Computed values

compound & system & theory & remark & onset of the O K-edge absorption (where the cross-section reaches 0.25 Mb) [eV] & centroid of the O K-edge absorption (over 528 to 548 eV) [eV] & peak energy of the O K-edge absorption (1st of 3 peaks) [eV] & peak energy of the O K-edge absorption (2nd of 3 peaks) [eV] & peak energy of the O K-edge absorption (3rd of 3 peaks) [eV] \\
\hline
low-density a-InGaZnO$_{4}$ (ρ = 5.24 g/cm³) & O atom (neighbours Zn at 1.91 Å (which has 4 O), In at 2.10 Å (5 O), Zn at 2.10 Å (4 O), In at 2.22 Å (5 O)), quenched structure 4, no defects, broadening of 1 eV, energy axis shifted so the ZnO peak matches experiment & r2SCAN with half a core hole & such values missed their lab check; a learned potential made the glass & 531.83 & 538.78 & 533.8 & 538.2 & 543.7 \\